First-principles data

With r²SCAN, we obtain for RuP (Pnma) a reflectance at 589 nm of 44.46 %, a refractive index at 589 nm of 4.037, an extinction coefficient at 589 nm of 1.924, a refractive index at 193 nm of 2.563 and an extinction coefficient at 193 nm of 2.659.